Calculated properties

## Cu2AuIn2 [P3m1]
DFT (LDA) results
volume: 17.2 A^3/atom

## hexagonal calcium rhodium gallium germanide CaRh3GaGe [P-6m2, no. 187]
AM05 results
volume: 16.9 A^3/atom

## monoclinic Au2Al2SeS3 [Cm, no. 8]
DFT-PBEsol results
enthalpy of formation: -0.58 eV/atom

## tetragonal yttrium zirconium germanide YZrGe [P4/nmm, no. 129]
vdW-DF3-opt2 results
calculated bandgap: 0.00 eV

## cristobalite-type AlPO4 [I-4, no. 82], under uniaxial strain of +0.75% in the [100] direction
N12-SX results
calculated smallest direct gap: 7.677 eV
strain energy: -0.097 meV per atom
stress along the uniaxial loading direction (positive for tension): 0.359 GPa

## tetragonal BaPbF2Br2 [P4mm, no. 99]
DFT-PBEsol results
remark: doubtful
hole effective mass mh* harmonically averaged over directions: 1.686 m0

## rhombohedral cadmium selenide CdSe [R3m, no. 160], under uniaxial strain of -2% in the [1-100] direction
DFT-HSE06 results
unit-cell edge length a: 4.293 Å
lattice parameter c: 53.40 Å
volumetric mass density: 5.514 g/cc
mean nearest-neighbor separation: 2.649 Å
minimum first-shell distance around Se: 2.648 Å
maximum first-shell Se–neighbour separation r_max: 2.662 Å
experiment: unstrained CdSe (cadmoselite, P63mc): density 5.6738 g/cm³ (X-ray density)

## cubic platinum silicide PtSi2 [Fm-3m, no. 225]
DFT (LDA) results
density of states N(E) averaged over approximately EF ± 0.4 eV: 0.317 states/eV per atom

## hexagonal YMnPb intermetallic [P6_3/mmc, no. 194]
vdW-DF results
density of states N(E) averaged over approximately EF ± 0.2 eV: 1.187 states/eV per atom
spin polarization near the Fermi level: -48.38 %
largest local magnetic moment (spin contribution): 3.765 μB

## trigonal nickel selenide NiSe2 [P-3m1, no. 164]
LDA (VWN)+SOC results
calculated bandgap: 0.00 eV

## trigonal Ba3Al2 intermetallic [P-3m1, no. 164]
PET-OMAD-S (machine-learned potential) results
remark: doubtful: the cell is unstable against strain in DFT
single-crystal elastic constant C11: 12.39 GPa
single-crystal elastic constant C12: 29.39 GPa
single-crystal elastic constant C13: 7.73 GPa
single-crystal elastic constant C33: 36.00 GPa
single-crystal elastic constant C44: 7.43 GPa

## cubic Ag3SbO4 [P-43n, no. 218]
DFT-HSE06 results
highest Gamma-point phonon wavenumber of the calculated cell: 711.0 1/cm

## tetragonal Al2SbBi [I-42d, no. 122]
DFT-PBEsol results
remark: without LO-TO splitting
maximum zone-center phonon frequency (no LO-TO splitting): 325 1/cm

## tetragonal niobium ruthenium silicide NbRu5Si4 [P4/mmm, no. 123]
DFT-HSE06 results
bulk modulus B: 285 GPa

## tetragonal Cd5OS4 [I-4m2, no. 119]
DFT (LDA) results
remark: doubtful: it includes the strain energy of another functional's geometry
enthalpy of formation: -0.74 eV/atom

## rhombohedral Cs2TeN2 [R-3m, no. 166]
PET-MAD-S 1.6+D3(BJ) (machine-learned potential) results
remark: without LO-TO splitting
maximum zone-center phonon frequency (no LO-TO splitting): 2357 1/cm